Task: estimate the DD-PBE0 on HSE06 geometries result for the Y_{Al}–C_{N} complex in wurtzite AlN (charge 0, spin 1/2, about C3v symmetry, nucleus: Al with 4 N at 1.88 to 1.89 Å, 4.19 Å from the atom with the most spin, mean of 6 alike).
Answer: ²⁷Al CQ 1.17 MHz and Voronoi spin population of the atom 0.002 electrons